LuScTa2O8 (space group P2) by MACE-MPA-0 (machine-learned potential) -> Voigt–Reuss–Hill shear modulus 64.02 GPa, aggregate Young's modulus Y (VRH) 169.3 GPa, Poisson's ratio (Voigt–Reuss–Hill average) 0.322, longitudinal acoustic velocity (polycrystalline average) 5.534 km/s, transverse sound velocity v$_{t}$ of the polycrystalline aggregate 2.834 km/s, Θ$_{D}$ (elastic) 409.2 K
SrMn7O12 (space group Im-3), -3% biaxial strain in the (001) plane by SevenNet-0 (machine-learned potential) -> E$_{strained}$ − E$_{unstrained}$ 8.617 meV atom⁻¹, mean in-plane stress σ$_{∥}$ (positive = tensile) -4.912 GPa
Fe2PtNi3 (space group P4/mmm), -1.6% biaxial strain in the (001) plane by DFT-r2SCAN -> magnetization M 1.3 μB per atom
Ag$_{3}$RuSc$_{4}$ (space group P4/mmm, tetragonal) by DFT-PBEsol -> C$_{33}$ 124.0 GPa, C$_{44}$ 48.34 GPa, Poisson's ratio (Voigt–Reuss–Hill average) 0.331, longitudinal acoustic velocity (polycrystalline average) 4.780 km/s, transverse sound velocity v$_{t}$ of the polycrystalline aggregate 2.403 km/s, Θ$_{D}$ (elastic) 303.6 K